Computed values

Ba₂NF in P3̄m1, #164, +4.5% biaxial strain parallel to (0001) by PW91 → hole conductivity effective mass (directional harmonic mean) 3.023 m₀